DFT results

crystal & case & functional & remark & energy of the transition state relative to the gas-phase reactant [eV] \\
\hline
decomposition of surface-bound AlHF$_2$ to surface-bound AlHF and fluorine adatom on Mo(110) & - & r2SCAN+rVV10//rev-vdW-DF2 & the same calculation in rev-vdW-DF2 missed its lab check & -2.22 \\
reaction Ir(MeCp)(cod)* → Ir(cyclo[CCH2CH2CHCHCH2CH2CH])(MeCp)* + H* on Ir(111) precovered with 0.6 (MeCp) per nm² & 1.61 nm² cell, cod: 1,5-cyclooctadiene & rev-vdW-DF2 & this method missed its lab check on clean surfaces' barriers; any barrier to entering the layer is left out & -0.62 \\
elementary step N$_2$H$_4$* → 2 NH$_2$* over Ru(0001) in the presence of 2.5 coadsorbed acac ligands per nm² & 1.59 nm² cell, acac: acetylacetonate & r2SCAN+rVV10//rev-vdW-DF2 & the same calculation in rev-vdW-DF2 missed its lab check on clean surfaces' barriers; any barrier to entering the layer is left out & -1.62 \\
the reaction SiFI3* → SiFI2* + I* on Si-terminated tetragonal MoSi2(112) & - & optB88-vdW//rev-vdW-DF2 & the same calculation in rev-vdW-DF2 missed its lab check & -1.91 \\
surface reaction HCOOH_ads → COOH_ads + H_ads on Rh(111) with 3.0 × 10¹⁴ cm⁻² of preadsorbed CH$_2$CHCH$_2$ & lateral cell area: 1.01 nm² & optB88-vdW//rev-vdW-DF2 & the same calculation in rev-vdW-DF2 missed its lab check on clean surfaces' barriers; any barrier to entering the layer is left out & -0.28 \\
CH$_3$C(CH$_3$)O_ad → CH$_3$CCH$_3$_ad + O_ad on TiSi$_2$(021) (C49 phase, Si termination, axes b > c > a) & - & RPBE//rev-vdW-DF2 & - & 0.03 \\